{"compound": "the reaction Co(CH3NC(CH3)NCH2)* → Co* + CH3NC(CH3)NCH2* on Co/Si-terminated CoSi2(110)", "method": "rev-vdW-DF2", "remark": "an earlier saddle may be higher", "Co-C distance in the transition state (breaking bond) [Å]": 2.19, "magnitude of the transition state's imaginary frequency (rigid slab) [cm-1]": 198, "net Bader charge on the adsorbate in the transition state [e]": -1.10, "zero-point correction to the forward barrier [eV]": -0.05}
{"compound": "reaction CoCp2* → Co(Cp)* + (Cp)* on Co/Si-terminated CoSi(100) precovered with 10.2 H per nm²", "system": "in-plane cell area 1.56 nm²", "method": "rev-vdW-DF2", "remark": "a lower path may have been missed; DFT didn't follow the whole path", "Co-C distance in the transition state (breaking bond) [Å]": 2.04, "magnitude of the transition state's imaginary frequency (rigid slab) [cm-1]": 69, "net Bader charge on the adsorbate in the transition state [e]": 0.41, "zero-point correction to the forward barrier [eV]": -0.02}